TiW₂Ni [P4₂/mmc] | r²SCAN | average volume per atom 14.6 Å³/atom
ordered Sn₀.₆Ge₀.₄ [I-4] | r²SCAN | density 5.55 g/cm^3 | energy above the convex hull of competing phases 33 meV/atom | E_coh 3.48 eV atom⁻¹ | Fermi-level density of states 0.01 per eV per atom
Mn₂AlC [P6₃/mmc], double counting: fixed, bands: r2scan, kelvin: 600 | r²SCAN+DMFT at 600 K with a fixed double counting | relative DMFT spectral weight of the magnetic ions at the poorer gap edge (taken as 0 for no gap or a gap set by a wide band) 0.00 %
TlAgCd₂Te₃ [P6₃/mmc] | r²SCAN+rVV10 | average volume per atom 32.4 Å³/atom
CrIr₂MoO₁₀ [P1], double counting: following, bands: pbesol, kelvin: 600 | PBEsol+DMFT at 600 K | relative DMFT spectral weight of the magnetic ions at the poorer gap edge (taken as 0 for no gap or a gap set by a wide band) 0.00 %
CuNbO4 [P21/c] | r²SCAN | average volume per atom 12.8 Å³/atom
Lu₃CuO₆ [P-1] | r²SCAN+U | elastic shear modulus 76 GPa | Young modulus 197 GPa
cubic BaBiO3 [Fm-3m], (111) surface | r²SCAN (remark: perhaps lowered by a distortion) | surface energy 0.65 J m⁻²
YRhHgZn₃ [R3m] | r²SCAN | density 9.67 g/cm^3 | energy above the convex hull of competing phases 9 meV/atom | E_coh 2.89 eV atom⁻¹ | Fermi-level density of states 0.03 per eV per atom
Ca2ZrO4 [Pbam] | r²SCAN | elastic shear modulus 74 GPa | Young modulus 187 GPa
(110)-oriented CoBr₂ surface [Pna2₁] | r²SCAN | ionization energy 6.53 eV
IrGe [Pnma] | r²SCAN | magnetic moment 0.00 μ_B/atom
PtWCl6 [P-1] | r²SCAN+rVV10 (remark: the magnetic order is undecided) | largest atom-resolved magnetic moment 1.10 μB | saturation magnetic polarisation Js 0.04 T | energy by which FM order is favored over the best competing order -1 meV per magnetic atom
WSi₂B₂ [Aea2] | r²SCAN | average volume per atom 11.2 Å³/atom
AlTaWO7 [P21/c] | r²SCAN+rVV10 | density 7.85 g/cm^3 | energy above the convex hull of competing phases 21 meV/atom | E_coh 6.91 eV atom⁻¹
LiMoAsS [R3m] | r²SCAN+rVV10 | elastic shear modulus 55 GPa | Young modulus 135 GPa
SrPtAs [P6₃/mmc] | the RPA on formation and cohesion (on r²SCAN's orbitals) | E_coh (RPA) 4.38 eV atom⁻¹
MoAu₃P₂ [P-6m2] | r²SCAN+rVV10 | computed E_gap 0.00 eV
HfMnGe [P-62m] | r²SCAN | density 10.23 g/cm^3 | energy above the convex hull of competing phases -129 meV/atom | E_coh 5.12 eV atom⁻¹ | Fermi-level density of states 0.39 per eV per atom
BePdW2O8 [P42/m] | r²SCAN | E_f -2.03 eV atom⁻¹
Fe₁₄(BF₄)₃F₃₉ [R3] | r²SCAN+U | elastic shear modulus 37 GPa | Young modulus 77 GPa
In₂W₂O₇ [C2/c] | HSE | E_f -1.76 eV atom⁻¹
Bi₂IrSe₅ [P-1] | r²SCAN+rVV10 | average volume per atom 26.9 Å³/atom
LaCuZrN2 [Pm] | r²SCAN | magnetic moment 0.00 μ_B/atom
(110)-oriented CdHf₂O₅ surface [Cmcm] | r²SCAN | surface energy 0.93 J m⁻²
Ga₃C [C2] | r²SCAN | density 5.86 g/cm^3 | energy above the convex hull of competing phases 116 meV/atom | E_coh 3.92 eV atom⁻¹ | Fermi-level density of states 0.11 per eV per atom
Mn3O2(SO4) [R3] | r²SCAN+U | E_f -1.75 eV atom⁻¹
YAl₃N₄ [Cm] | r²SCAN | density 3.84 g/cm^3 | energy above the convex hull of competing phases 276 meV/atom | E_coh 5.69 eV atom⁻¹
Ag5BiSeS3 [P21] | r²SCAN+rVV10 | density 7.42 g/cm^3 | energy above the convex hull of competing phases 20 meV/atom | E_coh 3.21 eV atom⁻¹
ZrW₄B₅ [Cmcm] | r²SCAN | average volume per atom 10.8 Å³/atom
LaBiSbO₆ [P2/c] | r²SCAN+rVV10 | E_f -2.07 eV atom⁻¹
AgCo(SeO₃)₂ [P2₁/c] | r²SCAN+U | E_f -0.88 eV atom⁻¹